DFT results

| crystal | space group | functional | remark | result |
|---|---|---|---|---|
| Er2Ru2Sn | Cmmm | r2SCAN | 4f moments left out; the magnetic order is undecided | net magnetic moment 0.00 μB per atom |
| Si: the Si(001) surface with 2 Sn and 1 H added, structure 36fc47 | - | PBEsol | - | energy from the start 0.33 eV |
| LiPdZrTe4 | P3m1 | r2SCAN+rVV10 | - | density 6.59 g/cm³; energy above competing phases 85 meV/atom; cohesive energy 3.90 eV/atom; states at Fermi level 0.67 per eV per atom |
| ScRuGa3 | Pm-3m | r2SCAN | - | formation energy -0.61 eV per atom |
| rhombohedral TiHCl | #166 | r2SCAN+rVV10 | the magnetic order is undecided | largest atomic moment 0.08 μB; magnetisation 0.04 T; size of the spin polarisation at Fermi level 24 %; lead of parallel spins over the best other order 0.0 meV per magnetic atom |
| TiNbPt8 | P-3m1 | r2SCAN | - | calculated band gap 0.00 eV |
| tetragonal potassium tetrabromoplatinate(II) | #123 | r2SCAN+rVV10 | - | density 4.33 g/cm³; energy above competing phases 36 meV/atom; cohesive energy 3.25 eV/atom |
| Hg2Nb2O7 pyrochlore | - | r2SCAN | - | net magnetic moment 0.00 μB per atom |